DFT results

A neutral yttrium vacancy (V_Y) (site 2 of 3) in Sb8Sc3Y5 in R-3m (32-atom host supercell, chemical potentials taken from the elemental phases) was studied in PET-OMat-S (machine-learned potential), where its defect formation enthalpy ΔH_f equals 4.2 eV.
A neutral tellurium interstitial (Te_i) in HgTe3Zn2 in Pm (24-atom host supercell, chemical potentials taken from the elemental phases) was studied in hybrid DFT (HSE06) (remark: doubtful: it includes the strain energy of another functional's geometry), where its defect formation enthalpy ΔH_f equals 2.6 eV.
Within HISS+SOC, a slab cut parallel to the (11-20) plane of CY3 (approx. thickness 7 Å, Sc instead of the outermost Y) is found to have a calculated E_g of 0.0 eV.
Within hybrid DFT (HSE06), a fluorine substitutional on oxygen (F_O) (next to 5 Cd and 1 Zn) in Cd4Mg3O8Zn in Pmm2 (6.25% F doping) is found to have a calculated widest DOS gap near the Fermi level E_F of 1.533 eV and a calculated energy gap between occupied and unoccupied states of 0.000 eV.
Ge2TaZr2 in P4/mbm was studied in DFT (r2SCAN), where its DOS within ~0.4 eV of E_F equals 0.443 states/eV per atom.
The (001) surface of PtPS in P213 (11.6 Å film) was studied in DFT (LDA), where its CBM depth below vacuum equals 5.4 eV.
Within DFT (r2SCAN), a neutral silicon vacancy (V_Si) (6-fold site) in OSi10Sr10 in C2/m (42-atom host supercell, chemical potentials taken from the elemental phases) is found to have a defect formation enthalpy ΔH_f of 1.7 eV.
SbSc5Te4 in I4/m was studied in DFT (LDA), where its DOS within ~0.4 eV of E_F equals 0.728 states/eV per atom.